DFT results

## hexagonal ThIr$_3$B$_2$ (space group No. 191)
r²SCAN+rVV10 results
largest local moment: 0.11 μB
magnetisation μ$_{0M}$: 0.03 T
absolute value of the spin polarization at E$_F$: 10 %
energy gain of the FM state over the most stable alternative spin configuration: 5 meV per magnetic atom

## EuO (space group Fm-3m)
DFT-HSE06 results
largest local moment: 6.78 μB
magnetisation μ$_{0M}$: 2.43 T
energy gain of the FM state over the most stable alternative spin configuration: 13 meV per magnetic atom
observed: ordered moment 6.9 μB (rock salt, for Eu), saturation magnetisation 2.37 T

## monoclinic Sr$_2$BiCoO$_6$ (space group No. 14)
r²SCAN+U results
largest local moment: 2.93 μB
magnetisation μ$_{0M}$: 0.00 T
energy gain of the FM state over the most stable alternative spin configuration: -72 meV per magnetic atom

## orthorhombic YCoNi (space group No. 74)
DFT-r2SCAN results
largest local moment: 1.56 μB
magnetisation μ$_{0M}$: 0.00 T
absolute value of the spin polarization at E$_F$: 0.0 %
energy gain of the FM state over the most stable alternative spin configuration: -13 meV per magnetic atom

## B2 VRu
r²SCAN+rVV10 results
largest local moment: 0.90 μB
magnetisation μ$_{0M}$: 0.34 T
absolute value of the spin polarization at E$_F$: 69 %
energy gain of the FM state over the most stable alternative spin configuration: 41 meV per magnetic atom

## trigonal Sr$_2$NiMnO$_6$ (space group No. 164)
r²SCAN+U results
largest local moment: 2.56 μB
magnetisation μ$_{0M}$: 0.00 T
energy gain of the FM state over the most stable alternative spin configuration: -2 meV per magnetic atom

## orthorhombic UMgAl$_3$ (space group No. 65)
DFT-r2SCAN results
largest local moment: 2.38 μB
magnetisation μ$_{0M}$: 0.00 T
absolute value of the spin polarization at E$_F$: 0.0 %
energy gain of the FM state over the most stable alternative spin configuration: -101.5 meV per magnetic atom

## MnCo4ZnGe2 (space group P4/mmm)
DFT-r2SCAN results
remark: the magnetic order is undecided
largest local moment: 3.21 μB
magnetisation μ$_{0M}$: 0.80 T
absolute value of the spin polarization at E$_F$: 3 %
energy gain of the FM state over the most stable alternative spin configuration: 0.0 meV per magnetic atom

## hexagonal Er$_2$Ni$_2$I (space group No. 194)
DFT-r2SCAN results
remark: 4f moments left out
largest local moment: 0.09 μB
magnetisation μ$_{0M}$: 0.01 T
absolute value of the spin polarization at E$_F$: 23 %

## tetragonal Ca$_2$ScHfSb$_2$ (space group No. 115)
DFT-r2SCAN results
remark: the magnetic order is undecided
largest local moment: 0.53 μB
magnetisation μ$_{0M}$: 0.00 T
absolute value of the spin polarization at E$_F$: 0.0 %
energy gain of the FM state over the most stable alternative spin configuration: -2 meV per magnetic atom

## trigonal TlV$_6$S$_8$ (space group No. 147)
DFT-r2SCAN results
largest local moment: 1.83 μB
magnetisation μ$_{0M}$: 0.00 T

## orthorhombic CoTeI (space group No. 59)
r²SCAN+rVV10 results
remark: the magnetic order is undecided
largest local moment: 0.54 μB
magnetisation μ$_{0M}$: 0.00 T
absolute value of the spin polarization at E$_F$: 0.0 %
energy gain of the FM state over the most stable alternative spin configuration: -3 meV per magnetic atom

## trigonal V$_3$W$_2$Si$_3$ (space group No. 143)
DFT-r2SCAN results
largest local moment: 0.88 μB
magnetisation μ$_{0M}$: 0.00 T
absolute value of the spin polarization at E$_F$: 0.0 %
energy gain of the FM state over the most stable alternative spin configuration: -6 meV per magnetic atom

## tetragonal VRuSb (space group No. 107)
r²SCAN+rVV10 results
largest local moment: 1.44 μB
magnetisation μ$_{0M}$: 0.00 T
absolute value of the spin polarization at E$_F$: 0.0 %
energy gain of the FM state over the most stable alternative spin configuration: -26.8 meV per magnetic atom

## CuCr2O7 (space group C2/c)
r²SCAN+U results
largest local moment: 0.64 μB
magnetisation μ$_{0M}$: 0.08 T
energy gain of the FM state over the most stable alternative spin configuration: 3 meV per magnetic atom

## MnICl (space group P3m1)
r²SCAN+rVV10 results
largest local moment: 4.44 μB
magnetisation μ$_{0M}$: 0.00 T
energy gain of the FM state over the most stable alternative spin configuration: -2 meV per magnetic atom

## tetragonal TiAu$_2$ (space group No. 139)
DFT-PBE results
largest local moment: 0.46 μB
magnetisation μ$_{0M}$: 0.00 T
absolute value of the spin polarization at E$_F$: 0.0 %
energy gain of the FM state over the most stable alternative spin configuration: -9 meV per magnetic atom

## BaFeO4 (space group I41/amd)
r²SCAN+U results
largest local moment: 1.39 μB
magnetisation μ$_{0M}$: 0.00 T
energy gain of the FM state over the most stable alternative spin configuration: -7 meV per magnetic atom

## DyMgCo3Ni (space group R3m)
DFT-r2SCAN results
remark: 4f moments left out
largest local moment: 1.65 μB
magnetisation μ$_{0M}$: 0.57 T
absolute value of the spin polarization at E$_F$: 63 %
energy gain of the FM state over the most stable alternative spin configuration: 6 meV per magnetic atom

## tetragonal LaZrBi (space group No. 139)
DFT-PBEsol results
remark: the magnetic order is undecided
largest local moment: 0.09 μB
magnetisation μ$_{0M}$: 0.04 T
absolute value of the spin polarization at E$_F$: 28 %
energy gain of the FM state over the most stable alternative spin configuration: 3 meV per magnetic atom

## orthorhombic CoNiGe$_2$ (space group No. 31)
DFT-r2SCAN results
remark: the magnetic order is undecided
largest local moment: 0.47 μB
magnetisation μ$_{0M}$: 0.00 T
absolute value of the spin polarization at E$_F$: 0.0 %
energy gain of the FM state over the most stable alternative spin configuration: -4 meV per magnetic atom

## hexagonal NiRuP (space group No. 189)
DFT-r2SCAN results
largest local moment: 0.50 μB
magnetisation μ$_{0M}$: 0.26 T
absolute value of the spin polarization at E$_F$: 52 %
energy gain of the FM state over the most stable alternative spin configuration: 13 meV per magnetic atom

## tetragonal Gd$_2$CuO$_4$ (space group No. 139)
DFT-r2SCAN results
largest local moment: 6.85 μB
magnetisation μ$_{0M}$: 0.00 T
energy gain of the FM state over the most stable alternative spin configuration: -27 meV per magnetic atom

## Zr2CoAu2 (space group I4/mmm)
DFT (LDA) results
largest local moment: 1.07 μB
magnetisation μ$_{0M}$: 0.00 T
absolute value of the spin polarization at E$_F$: 0.0 %
energy gain of the FM state over the most stable alternative spin configuration: -36 meV per magnetic atom